Calculated properties

We ran TASK on r2SCAN+rVV10 geometries on a shorted capacitor of polar (Pca21) Hf0.5Zr0.5O2 (001) between W(110) electrodes (8 cation planes thick, ordered alloy, bcc W strained to fit the film, abrupt single-domain model, polarization counted from cubic fluorite, with 1/2 O removed and 1/2 F added for each outermost cation at its top interface) (remark: not checked against measurements; such voltages were far off in lab checks, mostly with the wrong sign) and found that its built-in voltage (top electron barrier minus bottom, at zero displacement field) is -0.18 V. We ran RPBE on r2SCAN+rVV10 geometries on a shorted capacitor of polar (Pca21) Hf0.5Zr0.5O2 (111) between Ru(0001) electrodes (6 cation planes thick, ordered alloy, hcp Ru strained to fit the film, abrupt single-domain model, polarization counted from cubic fluorite, with 1 O added for each outermost cation at its top interface) (remark: not checked against measurements; such voltages were far off in lab checks, mostly with the wrong sign) and found that its built-in voltage (top electron barrier minus bottom, at zero displacement field) is 0.57 V.